Calculated properties

At the RPBE level, Mn diffusion along the Σ7 (21-30)[0001] symmetric tilt grain boundary in hcp Ru (remark: the same calculation in r2SCAN missed its lab check) shows a [0001] diffusion activation energy, migration plus any defect formation of 2.09 eV and a [4-510] diffusion activation energy, migration plus any defect formation of 3.20 eV.
At the RPBE level, N diffusion along the Σ11 (332)[1-10] symmetric tilt grain boundary in bcc Mo (remark: the same calculation in r2SCAN missed its lab check) shows a [1-10] diffusion activation energy, migration plus any defect formation of 1.90 eV, a [11-3] diffusion activation energy, migration plus any defect formation of 1.36 eV, a change in diffusion activation energy from bulk to boundary (direction of lowest activation energy) of 0.68 eV and a lowest grain-boundary diffusion activation energy relative to bulk, including the segregation energy of -1.43 eV.
At the DFT (PBEsol) level, Pd diffusion in fcc Ir (bulk) (remark: the same calculation in r2SCAN missed its lab check) shows a diffusion activation energy Q, including any defect formation of 4.54 eV.
At the RPBE level, Ge migration along the Ti-terminated Ir(111)/TiN(111) coincidence interface (matched at 16:13 surface cells, rotated by 13.9°, TiN strained by 0.8% and 0.8%) (remark: the same calculation in r2SCAN missed its lab check; an idealized interface; metastable, as the host can rebuild around the defect) shows a [-101] diffusion activation energy, migration plus any defect formation of 3.17 eV, a [1-21] diffusion activation energy, migration plus any defect formation of 3.17 eV, a change in diffusion activation energy from bulk to boundary (direction of lowest activation energy) of -0.14 eV and a lowest grain-boundary diffusion activation energy relative to bulk, including the segregation energy of -0.38 eV.
According to RPBE, diffusive transport of magnesium along the Σ3[1-10](112) symmetric tilt GB in copper (fcc) (remark: the same calculation in r2SCAN missed its lab check) has a [1-10] diffusion activation energy, migration plus any defect formation of 0.97 eV, a [11-1] diffusion activation energy, migration plus any defect formation of 1.39 eV, a change in diffusion activation energy from bulk to boundary (direction of lowest activation energy) of -0.57 eV and a lowest grain-boundary diffusion activation energy relative to bulk, including the segregation energy of -0.85 eV.
According to DFT (r2SCAN), Mn diffusion within the Σ5 symmetric tilt grain boundary with (210) boundary plane and [001] tilt axis in fcc Rh (remark: this method missed its lab check) has a [001] diffusion activation energy, migration plus any defect formation of 1.83 eV, a [1-20] diffusion activation energy, migration plus any defect formation of 2.17 eV, a change in diffusion activation energy from bulk to boundary (direction of lowest activation energy) of -1.79 eV and a lowest grain-boundary diffusion activation energy relative to bulk, including the segregation energy of -1.87 eV.